{"compound": "SnCd3STe3", "space_group": "Pm", "method": "HSE06 hybrid DFT", "mean atomic volume [Å³/atom]": 28}
{"compound": "tetragonal BaO2", "system": "under uniaxial strain of -1.5% in the [110] direction", "method": "r2SCAN+D4", "strain-induced change in total energy [meV atom⁻¹]": 1.968, "uniaxial stress (+ tensile, − compressive) [GPa]": -2.320}
{"compound": "Fe3Ir", "space_group": "Pm-3n", "method": "DFT (PBEsol)", "single-crystal elastic constant C44 [GPa]": 62.90, "highest spin moment of any atom [μB]": 2.417, "Poisson's ratio (Voigt–Reuss–Hill average)": 0.293, "longitudinal sound speed in the polycrystalline material [km/s]": 4.945, "polycrystalline shear wave velocity [km/s]": 2.677, "θD from the mean sound velocity [K]": 386.8}
{"compound": "AlNbO4", "space_group": "Cmmm", "system": "under uniaxial strain of -3% in the [100] direction", "method": "DD-PBE0", "calculated lowest direct band-gap energy E_dir [eV]": 3.445}